TiCrO<sub>4</sub> in Pna2<sub>1</sub>
functional: r2SCAN+U
volume per atom: 9.9 Å³/atom

SnAuF<sub>3</sub> in P-1
functional: r2SCAN+rVV10
volume per atom: 14.9 Å³/atom

RuAu<sub>2</sub>O<sub>3</sub> in C2/m
functional: r2SCAN meta-GGA
volume per atom: 13.6 Å³/atom

inverse spinel nickel aluminate in Imma
functional: r2SCAN+U
volume per atom: 9.5 Å³/atom